{"formula": "O vacancy with added H near the interface of orthorhombic Hf0.5Zr0.5O2(100) on amorphous SiO2", "case": "0.7 Å from interface 1, on the orthorhombic Hf₀.₅Zr₀.₅O₂ side", "xc": "r²SCAN", "remark": "one site in one model; shallow levels aren't counted; the passivant doesn't stay bonded at the defect; includes a wider rearrangement of the stack; its depth differs with its charge", "stable charge with the Fermi level at the VBM of orthorhombic Hf0.5Zr0.5O2 [e]": 3, "stable charge with the Fermi level at the CBM of orthorhombic Hf0.5Zr0.5O2 [e]": 1}